Calculated properties

crystal & system & functional & remark & lg of the substrate-to-substrate uptake rate ratio, W(110) divided by SiO₂, T = 150 °C & lg of the substrate-to-substrate uptake rate ratio, W(110) divided by SiO₂, T = 250 °C \\
\hline
clean tungsten (110) versus OH-terminated amorphous SiO₂ (4.1 OH/nm²) & initial uptake of Hf(NO3)4 after the inhibitor (dimethylamino)trimethylsilane (100 Pa; a full layer wherever it stays), precursor partial pressure 10 Pa & transition-state theory on rev-vdW-DF2//r2SCAN+rVV10 (no better than guessing on published processes) & this method missed its lab check on sticking probabilities; first steps on ideal surfaces, not a film's selectivity; one patch of a glass that a learned potential made; the slab has a lower form; this approach missed its lab check on selectivity; uptake on SiO2 may be too high; uptake on W(110) may be too high & 25.8 & 22.0 \\